Computed values

DFT-r2SCAN predicts that Ni₂BaGe₂ [I4/mmm] has a crystal density of 6.54 g/cc, a decomposition energy (negative if stable) of 32 meV/atom, an atomization energy per atom of 4.31 eV atom⁻¹ and a total DOS at the Fermi energy of 0.52 per eV per atom.
r²SCAN+rVV10 gives Ag₃BaSe₃ [Cmcm] a crystal density of 6.38 g/cc, a decomposition energy (negative if stable) of 106 meV/atom, an atomization energy per atom of 3.50 eV atom⁻¹ and a total DOS at the Fermi energy of 0.52 per eV per atom.
r²SCAN+rVV10 gives GaCuGe₂P₄ [Pmm2] a crystal density of 4.34 g/cc, an atomization energy per atom of 3.89 eV atom⁻¹ and a total DOS at the Fermi energy of 0.049 per eV per atom.
DFT-r2SCAN predicts that Te₂Se [P2₁2₁2] has a crystal density of 5.01 g/cc, a decomposition energy (negative if stable) of 37 meV/atom and an atomization energy per atom of 2.33 eV atom⁻¹.
DFT-r2SCAN predicts that TlCs₃Sb₂ [C2/m] has a crystal density of 4.45 g/cc, a decomposition energy (negative if stable) of 40 meV/atom and an atomization energy per atom of 2.02 eV atom⁻¹.
DFT-PBEsol predicts that GaCdHf₄C₂ [P6̄m2] has a crystal density of 11.56 g/cc, a decomposition energy (negative if stable) of 19 meV/atom and a total DOS at the Fermi energy of 0.41 per eV per atom.
r²SCAN+U predicts that 21R hexagonal perovskite Mn₅Ca₂Ba₇O₂₀ has a crystal density of 5.61 g/cc and a decomposition energy (negative if stable) of 60 meV/atom.
vdW-DF-cx predicts that Na₃Se₄ [C2] has a crystal density of 3.38 g/cc and a decomposition energy (negative if stable) of 85 meV/atom.